Calculated properties

We ran HSE on MgYPdAu (F-43m, #216) (remark: doubtful: it includes the strain energy of another functional's geometry) and found that its ΔHf is -0.85 eV/atom.